Calculated properties

rhombohedral ZnTiF₆ (R3̄, no. 148), Ga-for-Zn substitution, 1-in-4 replacement; DFT-LDA; theoretical largest gap near EF: 4.007 eV; theoretical energy of the lowest unoccupied state relative to the highest occupied state: 0.000 eV
orthorhombic Sc₆Au₅Ag (Cmmm, no. 65); HSEsol; density of states within about 0.4 eV of the Fermi energy: 0.514 states/eV per atom